DFT results

- Sr2AgGa (Amm2), (010) surface, 9.1 Å film: DFT-PBEsol surface energy 0.64 J m⁻²
- La2Sc (R32), (10-10) surface, 3.6 Å film: DFT-HSE06 (remark: doubtful: it includes the strain energy of another functional's geometry) surface energy 0.92 J m⁻²
- Rh2CoCu2Al5 (Amm2), (010) facet, 6.3 Å thin film: DFT-r2SCAN (remark: doubtful) surface energy 1.62 J m⁻²
- Rb2AgRhCl6 (P-3m1), (11-20) facet, 10.4 Å thin film: DFT-r2SCAN surface energy 0.18 J m⁻²
- Ni2Zr3Ge4 (C2/m), (010) facet, 6.0 Å thin film: DFT-HSE06 (remark: doubtful: it includes the strain energy of another functional's geometry) surface energy 1.72 J m⁻²
- NiAu4Sn10 (R-3m), (10-11) facet, 7.9 Å thin film: MACE-MPA-0 (machine-learned potential) surface energy 0.46 J m⁻²
- Ba2BiNbO6 (C2/m), (010) facet, 12.0 Å thin film: DFT-PBEsol surface energy 0.57 J m⁻²
- AlBiS2 (P2/c), (010) facet, 10.5 Å thin film: WC (remark: doubtful: it includes the strain energy of another functional's geometry) surface energy 0.62 J m⁻²